Task: estimate the PET-OMat-S (machine-learned potential) result for NiCuAl intermetallic [Cmcm] (+2.4% equibiaxial strain in (010)).
Answer: lowest optical phonon at the zone centre (negative if imaginary) 48.34 cm⁻¹

Task: estimate the GFN1-xTB (tight binding) result for pyrite-type SiN₂ (ε_[111] = -2%, uniaxial).
Answer: volume 7.6 Å³ per atom

Q: What does DFT (PBEsol) give for the hafnium zirconium tantalum silicide HfZrTa₂Si₂ [Cm]?
A: The volume is 17.0 Å³ per atom.

Task: estimate the HSE06 hybrid DFT result for Ag2TlBiCl6 [R3] (+3% biaxial strain in the (0001) plane, other dimensions held).
Answer: computed smallest direct gap 4.197 eV

Q: What does r2SCAN meta-GGA give for MgGa₄P₄S [R3m] (remark: without LO-TO splitting)?
A: The highest zone-center phonon is 413 cm⁻¹.

Task: estimate the r2SCAN+SOC result for InB₅Sb₆ [P3m1].
Answer: volume 21.0 Å³ per atom

Task: estimate the PET-OMAD-S (machine-learned potential) result for the magnesium scandium carbide Mg₂Sc₆C [Fm-3m].
Answer: bulk modulus 56 GPa

Q: What does r2SCAN meta-GGA give for TaMoW₂ intermetallic [P2/m]?
A: The electron-phonon coupling constant λ is 0.182 and the electrons' mean free path at 300 K is 24.99 nm.